Sn3As2SeS5 (P1), -1% biaxial strain parallel to (010)
functional: GGA-PBEsol
lowest q = 0 optical phonon frequency ν_opt (minus sign if imaginary): 37.81 cm^-1

GeSe (R-3m)
functional: rVV10
lowest q = 0 optical phonon frequency ν_opt (minus sign if imaginary): 53.51 cm^-1

HfSn2O6 (P-31m), -1.2% uniaxial strain along [0001]
functional: LC-ωPBE
lowest q = 0 optical phonon frequency ν_opt (minus sign if imaginary): 108.3 cm^-1

AgGaTe2 (P3m1)
functional: r2SCAN+rVV10
lowest q = 0 optical phonon frequency ν_opt (minus sign if imaginary): -40.80 cm^-1

KZn4P3 (R-3m)
functional: GGA-PBEsol
lowest q = 0 optical phonon frequency ν_opt (minus sign if imaginary): 47.45 cm^-1

MgIn2Se4 (I-42m)
functional: GAM
lowest q = 0 optical phonon frequency ν_opt (minus sign if imaginary): 64.32 cm^-1

Ba2TaO4 (I4/mmm)
functional: GGA-PBEsol
lowest q = 0 optical phonon frequency ν_opt (minus sign if imaginary): 92.31 cm^-1

ordered Sn0.2Si0.8 (I-4m2)
functional: r²SCAN
lowest q = 0 optical phonon frequency ν_opt (minus sign if imaginary): 64.69 cm^-1

ordered Cd0.25Zn0.75S (P-4m2), at the lattice parameters of CdZn3Se4
functional: r²SCAN
lowest q = 0 optical phonon frequency ν_opt (minus sign if imaginary): 58.54 cm^-1

TiMoSi4C6 (Pmm2)
functional: GGA-PBEsol
lowest q = 0 optical phonon frequency ν_opt (minus sign if imaginary): 87.28 cm^-1

ordered In0.5Ga0.5YN2 (R3m)
functional: GGA-PBEsol
lowest q = 0 optical phonon frequency ν_opt (minus sign if imaginary): 42.97 cm^-1

TaSi4C5 (P3m1)
functional: GFN1-xTB (tight binding)
lowest q = 0 optical phonon frequency ν_opt (minus sign if imaginary): 51.98 cm^-1

Mg4InSn (P4/mmm)
functional: GGA-PBEsol
lowest q = 0 optical phonon frequency ν_opt (minus sign if imaginary): 72.00 cm^-1

scheelite-type BiAsO4
functional: r²SCAN
lowest q = 0 optical phonon frequency ν_opt (minus sign if imaginary): 77.29 cm^-1
one-third of the trace of the high-frequency dielectric tensor: 4.973
zero-frequency electronic refractive index (directional average): 2.230
optical anisotropy Δn (n_e − n_o): -0.036
expt.: refractive index = 2.2 (β, at 589 nm, only one index listed)

damiaoite (PtIn2)
functional: MACE-MPA-0 (machine-learned potential)
lowest q = 0 optical phonon frequency ν_opt (minus sign if imaginary): 126.8 cm^-1

LuSeO3F (P21/m)
functional: GGA-PBEsol
lowest q = 0 optical phonon frequency ν_opt (minus sign if imaginary): 47.05 cm^-1

PbCd3Se3Te (Pmm2), +3% biaxial strain in the (010) plane, other dimensions held
functional: r²SCAN
lowest q = 0 optical phonon frequency ν_opt (minus sign if imaginary): 29.36 cm^-1
one-third of the trace of the high-frequency dielectric tensor: 6.809
zero-frequency electronic refractive index (directional average): 2.609

RbBaSb (P63/mmc)
functional: MACE-MPA-0 (machine-learned potential)
lowest q = 0 optical phonon frequency ν_opt (minus sign if imaginary): 45.44 cm^-1

Sr2P2O2S3 (C2/m)
functional: r²SCAN
lowest q = 0 optical phonon frequency ν_opt (minus sign if imaginary): -271.1 cm^-1
one-third of the trace of the high-frequency dielectric tensor: 9.504
zero-frequency electronic refractive index (directional average): 3.083

In7P6Sb (R3m), shear strain of +4.5% between the [1-100] and [11-20] directions
functional: r²SCAN
lowest q = 0 optical phonon frequency ν_opt (minus sign if imaginary): 25.61 cm^-1

Hf3N4 (C2/m)
functional: GGA-PBEsol
lowest q = 0 optical phonon frequency ν_opt (minus sign if imaginary): 89.78 cm^-1

InAl5As4Sb2 (P3m1)
functional: r²SCAN
lowest q = 0 optical phonon frequency ν_opt (minus sign if imaginary): 30.23 cm^-1
average lattice thermal conductivity at 300 K: 16.01 W/(m K)
basal-plane (⊥ c) lattice thermal conductivity at T = 300 K: 21.51 W/(m K)
average κ_L at 300 K (isotopically pure): 16.07 W/(m K)

V2Zn5Pt (C222)
functional: r²SCAN
lowest q = 0 optical phonon frequency ν_opt (minus sign if imaginary): 24.09 cm^-1

ordered Al0.25In0.75P0.75Sb0.25 (Pm)
functional: PET-MAD-S 1.6 (machine-learned potential)
lowest q = 0 optical phonon frequency ν_opt (minus sign if imaginary): 50.46 cm^-1